First-principles data

| crystal | space group | system | method | remark | result |
|---|---|---|---|---|---|
| Ti3Co | Cmcm | - | r2SCAN | - | Néel temperature 117 K; mean-field critical temperature 167 K; Weiss temperature θW 150 K; bandwidth of the spin-wave dispersion 204 meV; max. magnon speed 26 km/s; minimum spin-wave velocity 5.7 km/s |
| C14H11NO3 | P2_1 | - | r2SCAN+rVV10 shifted to the HSE06 gap | - | refractive index (589 nm, 19° from c) 1.75; index of refraction along b at a wavelength of 589 nm 1.80; RI at 589 nm (vibration direction 23° from a) 1.87 |
| C1 Si1 Zr3 | Cmcm | - | r2SCAN | - | Vzz at the Si nucleus -1.11 ×10²¹ V/m²; (Vxx − Vyy)/Vzz at the Si site 0.66; Vzz at the C nucleus -0.35 ×10²¹ V/m²; (Vxx − Vyy)/Vzz at the C site 0.21 |
| CaMnIrGe2 | I-4m2 | - | r2SCAN | - | volume per atom 17.9 A^3/atom |
| Hf1 Ni3 | P6_3/mmc | - | r2SCAN | - | dip position in the reflection spectrum 480 nm; R at the reflectance dip 57 % |
| Bi1 Hf2 P1 | R3m | - | r2SCAN | - | hafnium 5d occupation number per atom 3.2; occupied Hf 5d band centre relative to EF -3.07 eV; bismuth 6s occupation number per atom 1.6; occupied Bi 6s band centre relative to EF -11.50 eV; bismuth 6p occupation number per atom 3.6; occupied Bi 6p band centre relative to EF -3.10 eV |
| Hf1 I1 N1 | Pmmn | - | r2SCAN+rVV10 | - | mh* along a 0.17 m₀; mh* along c 1.3 m₀; mh* along b 1.7 m₀ |
| Au1 Ir2 Te4 | Fd-3m | - | HSE06 | - | calculated fundamental gap including spin–orbit effects 0.00 eV |
| Hf1 Mg1 Zr2 | R-3m | - | r2SCAN | - | Hf NQCC (absolute value) 1109 MHz; highest NQR transition frequency for Hf 238 MHz; Vzz at the Zr nucleus 2.25 ×10²¹ V/m²; (Vxx − Vyy)/Vzz at the Zr site 0.00; Zr NQCC (absolute value) 9.56 MHz; highest NQR transition frequency for Zr 2.87 MHz |
| In1 P1 Pd5 | P4/mmm | - | r2SCAN | - | volume per atom 15.5 A^3/atom |
| Ba6 I3 Ir1 Te2 | C2/m | Mössbauer signal from 193Ir nuclei | r2SCAN+rVV10 | - | chemical isomer shift of Ir relative to iridium metal 2.88 mm/s |
| B1 Ir1 Ni1 | Fdd2 | - | r2SCAN | metallic, and in good metals electrons carry most of the heat | B/G ratio 3.15; longitudinal sound velocity 5.07 km/s; transverse acoustic velocity 2.39 km/s; average acoustic velocity 2.69 km/s; θD 359 K; theoretical minimum κL 1.1 W/(m·K) |